Calculated properties

Calculations on Cd3Zn3Se2Te4 (Cm) with PBEsol (remark: doubtful: the gap is so narrow that the bands may be inverted) yield a directionally averaged hole effective mass (harmonic mean) of 0.148 mₑ.